Calculated properties

formula, space group, theory, result
Ca2RhCu2, Immm, r2SCAN, mean Bader charge (Ca) 1.32 e; mean Bader charge (Rh) -1.39 e; mean Bader charge (Cu) -0.62 e
Ni-Pd-Pt compound Ni2Pd4Pt3, C2/m, r2SCAN, mean Bader charge (Ni) 0.49 e; mean Bader charge (Pd) -0.01 e; mean Bader charge (Pt) -0.32 e
CaMg2CrN4, Pmn21, r2SCAN, mean Bader charge (Ca) 1.50 e; mean Bader charge (Mg) 1.70 e; mean Bader charge (Cr) 1.85 e; mean Bader charge (N) -1.69 e
Rb2MgZnF6 (rubidium magnesium zinc fluoride), P4/mmm, r2SCAN, mean Bader charge (Rb) 0.90 e; mean Bader charge (Mg) 1.80 e; mean Bader charge (Zn) 1.52 e; mean Bader charge (F) -0.85 e
Rb2BiPuTe4 (rubidium bismuth plutonium telluride), P2/m, r2SCAN+rVV10, mean Bader charge (Rb) 0.78 e; mean Bader charge (Bi) 0.91 e; mean Bader charge (Pu) 1.63 e; mean Bader charge (Te) -1.02 e
Pd-Zn-In compound Pd3Zn2In2, C2/m, r2SCAN, mean Bader charge (Pd) -0.61 e; mean Bader charge (Zn) 0.31 e; mean Bader charge (In) 0.61 e
Er-Rh-Sn compound ErRhSn, P-62m, r2SCAN, mean Bader charge (Er) 1.58 e; mean Bader charge (Rh) -1.38 e; mean Bader charge (Sn) -0.21 e
NaAgAs2O6, C2/c, r2SCAN, mean Bader charge (Na) 0.90 e; mean Bader charge (Ag) 0.73 e; mean Bader charge (As) 2.79 e; mean Bader charge (O) -1.20 e
U2Mn2C3 (uranium manganese carbide), C2/m, r2SCAN, mean Bader charge (U) 1.37 e; mean Bader charge (Mn) 0.87 e; mean Bader charge (C) -1.50 e
La-Co-Ni compound La4Co2Ni, I-42d, r2SCAN, mean Bader charge (La) 1.00 e; mean Bader charge (Co) -1.37 e; mean Bader charge (Ni) -1.26 e
GaSnI2Cl, Cmcm, r2SCAN+rVV10, mean Bader charge (Ga) 0.66 e; mean Bader charge (Sn) 1.10 e; mean Bader charge (I) -0.52 e; mean Bader charge (Cl) -0.71 e
Ca-Ir compound Ca4Ir3, C2/c, r2SCAN, mean Bader charge (Ca) 1.30 e; mean Bader charge (Ir) -1.73 e
La2Sc4Sn3O2 (lanthanum scandium tin oxide), I4/mmm, r2SCAN, mean Bader charge (La) 1.36 e; mean Bader charge (Sc) 1.57 e; mean Bader charge (Sn) -2.02 e; mean Bader charge (O) -1.48 e
Sc-Al compound ScAl, Pbam, r2SCAN, mean Bader charge (Sc) 1.29 e; mean Bader charge (Al) -1.29 e
Ru2MnSi (ruthenium manganese silicide), P4/mmm, r2SCAN, mean Bader charge (Ru) -0.67 e; mean Bader charge (Mn) 0.78 e; mean Bader charge (Si) 0.56 e
La-Y-In compound LaY3In4, Pmma, r2SCAN, mean Bader charge (La) 1.09 e; mean Bader charge (Y) 1.40 e; mean Bader charge (In) -1.32 e